DFT results

Crystal  Symmetry  System  Functional  Remark  Work function Φ [eV]
TiPtGe2  Pmc21  (110) surface, 8.9 Å film  r2SCAN  doubtful: the cells may differ in a second way, such as a distortion that only some of them made, so their differences needn't come from the stated change  4.47
Ni3Fe  R-3m  (11-20) surface, 7.4 Å film  HSE06  doubtful: the run may have ended in a false, metastable or unconverged electronic or spin state  4.07